crystal  case  method  remark  rise of the HF (at 16.3 fs) [Å]  rise of the HF (at 32.8 fs) [Å]  rise of the HF (at 49.3 fs) [Å]  rise of the HF (at 68.8 fs) [Å]  rise of the HF (at 92.8 fs) [Å]  rise of the HF (at 119.8 fs) [Å]
low-cristobalite SiO$_{2}$(101) with F at 4.9 per nm² and 4.9 per nm² of added HF  recoil ejection of HF from the surface, HF given 1.106 eV along the outward surface normal as one unit, without covalent bonds to the substrate, F 1.21 Å beneath the top atom, 1.63 nm² cell, T = 0 K, one MD run  r2SCAN molecular dynamics  may be off, as the trajectory didn't conserve energy well  0.530  1.04  1.52  2.01  2.53  3.00